Computed values

formula, space group, case, method, result, experimental value
AlBa2Se6Ta, P4/mmm, -, PET-OMat-S (machine-learned potential), frequency of the lowest Γ-point optical mode (negative values denote imaginary frequencies) -65.94 cm-1, -
Cd2Mg2Se3Te, Pmm2, -, SevenNet-l3i5 (machine-learned potential), frequency of the lowest Γ-point optical mode (negative values denote imaginary frequencies) 36.06 cm-1, -
InAl5P2As4, Pmm2, -, PET-OMat-S (machine-learned potential), frequency of the lowest Γ-point optical mode (negative values denote imaginary frequencies) 51.69 cm-1, -
Mo2Ni9Ti, R3m, -, PET-OMat-S (machine-learned potential), frequency of the lowest Γ-point optical mode (negative values denote imaginary frequencies) 110.7 cm-1, -
CuPt-ordered AsGa2P, -, "+2.25% biaxial strain in the (0001) plane, other dimensions held", PBE, frequency of the lowest Γ-point optical mode (negative values denote imaginary frequencies) 70.70 cm-1, -
N2TaV, P3m1, -, PET-OMat-S (machine-learned potential), frequency of the lowest Γ-point optical mode (negative values denote imaginary frequencies) 112.4 cm-1, -
tantalum tetratelluride, P4/mcc, -3.6% biaxial strain in the (001) plane, PBE, frequency of the lowest Γ-point optical mode (negative values denote imaginary frequencies) -74.20 cm-1, -
GeSi, R-3m, -1% biaxial strain in the (0001) plane, GFN1-xTB (tight binding), frequency of the lowest Γ-point optical mode (negative values denote imaginary frequencies) 63.31 cm-1, -
AsHg6P, P-6m2, -, PET-OMAD-S (machine-learned potential), frequency of the lowest Γ-point optical mode (negative values denote imaginary frequencies) -105.7 cm-1, -
GaAlAsSb, Pmm2, -, PBEsol, frequency of the lowest Γ-point optical mode (negative values denote imaginary frequencies) 62.77 cm-1, -
CaZn2P2, P-3m1, "-3% uniaxial strain along [0001], other dimensions held", PBEsol, frequency of the lowest Γ-point optical mode (negative values denote imaginary frequencies) 95.19 cm-1, -
O9Pb3TiZr2, Pm, -, SevenNet-0+D3(BJ) (machine-learned potential), frequency of the lowest Γ-point optical mode (negative values denote imaginary frequencies) -72.66 cm-1, -
Ga4S2SeTe, P3m1, +0.8% biaxial strain in the (0001) plane, PBE+D3(BJ), frequency of the lowest Γ-point optical mode (negative values denote imaginary frequencies) 21.43 cm-1, -
GaInS2, P63mc, -, SevenNet-l3i5+D3(BJ) (machine-learned potential), frequency of the lowest Γ-point optical mode (negative values denote imaginary frequencies) 17.95 cm-1, -
Ag2KInF6, Fm-3m, -, PET-MAD-S 1.6 (machine-learned potential), frequency of the lowest Γ-point optical mode (negative values denote imaginary frequencies) -159.0 cm-1, -
Ga3Al2P5, R3m, on the lattice of Ga3Al2As5, PBE, frequency of the lowest Γ-point optical mode (negative values denote imaginary frequencies) 57.60 cm-1, -
Al3As2P, Imm2, -, PBEsol, frequency of the lowest Γ-point optical mode (negative values denote imaginary frequencies) 91.88 cm-1; direction-averaged optical dielectric constant 9.140; directionally averaged long-wavelength refractive index 3.023, -
Al2PSb, P3m1, -1% uniaxial strain along [11-20], PET-OMAD-S+D3(BJ) (machine-learned potential), frequency of the lowest Γ-point optical mode (negative values denote imaginary frequencies) 60.39 cm-1, -
L10 CuNi, P4/mmm, -0.8% biaxial strain in the (001) plane, PBEsol, frequency of the lowest Γ-point optical mode (negative values denote imaginary frequencies) 196.8 cm-1, -
Zr3Si3N8, R-3m, -, PET-OMat-S (machine-learned potential), frequency of the lowest Γ-point optical mode (negative values denote imaginary frequencies) -147.5 cm-1, -
NbS8Sb2Ta, -, "two-dimensional structure, +1% biaxial strain in its plane", PBE, frequency of the lowest Γ-point optical mode (negative values denote imaginary frequencies) -65.28 cm-1, -
Zn2Sc3AlO8, R-3m, -, SevenNet-0 (machine-learned potential), frequency of the lowest Γ-point optical mode (negative values denote imaginary frequencies) 127.7 cm-1, -
GeSi2, Imma, at 6 GPa, Tersoff (force field), frequency of the lowest Γ-point optical mode (negative values denote imaginary frequencies) 159.3 cm-1, -
GaInN2, P-4m2, -, PBE, frequency of the lowest Γ-point optical mode (negative values denote imaginary frequencies) 143.4 cm-1, -
SnSi3Ge4, Pmm2, +1% biaxial strain in the (001) plane, PET-OMat-S (machine-learned potential), frequency of the lowest Γ-point optical mode (negative values denote imaginary frequencies) 59.85 cm-1, -
titanium dioxide, P6222, -, PET-OMat-S (machine-learned potential), frequency of the lowest Γ-point optical mode (negative values denote imaginary frequencies) -39.34 cm-1, -
LiAuF6, R-3, -, PBEsol, frequency of the lowest Γ-point optical mode (negative values denote imaginary frequencies) 106.3 cm-1, -
NbNi, P-6m2, -, SevenNet-0 (machine-learned potential), frequency of the lowest Γ-point optical mode (negative values denote imaginary frequencies) 114.8 cm-1, -
Ga4PAs2Sb, I-42m, on the lattice of In4PAs2Sb, PBEsol, frequency of the lowest Γ-point optical mode (negative values denote imaginary frequencies) 76.37 cm-1, -
wurtzite AlAs, P63mc, -, PBE, frequency of the lowest Γ-point optical mode (negative values denote imaginary frequencies) 70.76 cm-1; direction-averaged optical dielectric constant 9.443, "AlAs (zinc-blende, F-43m): electronic permittivity 8.2"
fluorite-type cobalt disilicide, Fm-3m, -, PBE, frequency of the lowest Γ-point optical mode (negative values denote imaginary frequencies) 331.1 cm-1, -
Hf2SnSiO8, I-4m2, -, SevenNet-l3i5 (machine-learned potential), frequency of the lowest Γ-point optical mode (negative values denote imaginary frequencies) 66.23 cm-1, -